Computed values

Calculations on triclinic CuNi2SbO6 in P1 with r²SCAN+U yield a paramagnetic Curie temperature θp of 217 K.
With r²SCAN, we obtain for hexagonal YMgGa in P63/mmc a formation energy from the elements of -0.52 eV/atom.
Calculations on trigonal Cs3LiMg2Cl8 in P-3m1 with r²SCAN+rVV10 yield an avg. Bader vol. (Cs) of 37.9 Å3, an avg. Bader vol. (Li) of 3.8 Å3, an avg. Bader vol. (Mg) of 5.9 Å3 and an avg. Bader vol. (Cl) of 36.4 Å3.
Calculations on omeiite (OsAs2) in Pnnm with r²SCAN shifted to the HSE06 gap yield a calculated E_onset − Eg of 0.32 eV, a direct absorption edge (α = 10 μm⁻¹) of 1.90 eV, a direct absorption coefficient at 589 nm of 14 per μm and a theoretical maximum power conversion efficiency of a 0.5 μm thick solar cell from direct absorption of 22.6 %.
With r²SCAN, we obtain for orthorhombic Pd3Pt3Sn2 in Pmmm (remark: metallic, and in good metals electrons carry most of the heat) a B/G of 2.82, a P-wave velocity VP of 4.40 km/s, a S-wave velocity VS of 2.16 km/s, a Debye velocity of 2.42 km/s, a characteristic Debye temperature Θ of 286 K and a minimum lattice thermal conductivity κ_min of 0.76 W/m-K.
With r²SCAN+rVV10, we obtain for orthorhombic BaH2I in Amm2 an effective mass of electrons in the layer plane of 0.44 mₑ, an electron DOS effective mass of 1.5 mₑ, an effective density of states in the conduction band at 300 K of 4.5e+19 cm⁻³, an energy of the next conduction band above the lowest one of 0.77 eV, a valence-band hole effective mass of 1.4 mₑ and an effective mass of holes within the layers of 2.5 mₑ.
With r²SCAN, we obtain for FrRb3Au4 in R-3m a mean atoms-in-molecules (AIM) charge on Fr of 0.76 e, a mean atoms-in-molecules (AIM) charge on Rb of 0.79 e and a mean atoms-in-molecules (AIM) charge on Au of -0.78 e.
Calculations on ErNiSi3 in Cmmm with r²SCAN yield a second-order elastic constant C44 of 89.2 GPa, a second-order elastic constant C55 of 80.8 GPa and a second-order elastic constant C66 of 104 GPa.